- SnIn$_2$MgSb$_4$ (I$\bar{4}$, No. 82): r2SCAN meta-GGA V/N 34.9 Å^3/atom
- CdNa$_2$H$_4$ (Fddd, No. 70), element: H: DFT (PBE) calculated E$_g$ of the H-free host 0.00 eV
- LiAgO2 (P42/mmc): HSE06 hybrid DFT calculated minimum direct band gap 2.84 eV
- BiCs$_4$Cl (I4$_1$/amd, No. 141): HSE06 hybrid DFT calculated bandgap energy 0.59 eV
- marcasite cobalt disulphide: r2SCAN meta-GGA theoretical density 4.73 g cm⁻³, cohesive energy E$_c$ 4.00 eV/atom, density of states at the Fermi level 0.326 per eV per atom; vs expt.: CoS2 (cattierite, Pa-3): density = 4.8213 g/cm³ (X-ray density)
- RbCN (Imm2, No. 44), compare: mixture: DFT-LDA band gap calculated within the local density approximation 4.95 eV
- Rb2Pb3O7 (C2): r2SCAN+rVV10 E$_f$ -1.25 eV/atom
- antifluorite Li2Se (Fm-3m): r2SCAN+rVV10 magnetic moment 0.00 μB/atom
- IrThBr (P4/nmm, No. 129): r2SCAN+rVV10 magnetic moment 0.00 μB/atom
- MoNbTi (P3m1, No. 156): r2SCAN meta-GGA E$_f$ -0.08 eV/atom
- Gd2FeIr3 (R-3m): DFT (PBE) V/N 17.8 Å^3/atom
- Zn2FeTaO6 (R3): r2SCAN meta-GGA magnetic moment 0.00 μB/atom
- TaRuSi (Ima2): DFT (PBE) magnetic moment 0.00 μB/atom
- Co$_7$Mn$_5$Si$_4$ (P$\bar{4}$3m, No. 215): DFT (PBE) magnetic moment 1.12 μB/atom
- TaLu$_3$O$_4$N$_2$ (P1, No. 1): HSE06 hybrid DFT calculated bandgap energy 4.32 eV
- AlMoO3 (P63/mmc): r2SCAN+U magnetic moment 0.00 μB/atom
- caesium hexafluoronickelate(IV) (Fm$\bar{3}$m, No. 225): r2SCAN+U theoretical density 4.14 g cm⁻³, formation energy with respect to competing phases -108 meV per atom
- LaRuSi3 (I4mm): r2SCAN meta-GGA magnetic moment 0.00 μB/atom
- MgTiB$_2$O$_6$ (R$\bar{3}$, No. 148): DFT (PBE) V/N 9.4 Å^3/atom
- IrSiS (P21/c): r2SCAN+rVV10 calculated bandgap energy 1.31 eV
- AcON$_3$ (I4/mmm, No. 139): r2SCANh calculated minimum direct band gap 3.50 eV, theoretical density 5.83 g cm⁻³
- Cs2KCrCl6 (Fm-3m): r2SCAN+U+rVV10 theoretical density 3.21 g cm⁻³, formation energy with respect to competing phases -7 meV per atom
- Si$_2$B$_{11}$O$_{10}$S$_7$ (P$\bar{3}$, No. 147): r2SCAN+rVV10 magnetic moment 0.00 μB/atom
- β-hafnium nitride iodide: HSE06 hybrid DFT calculated minimum direct band gap 2.99 eV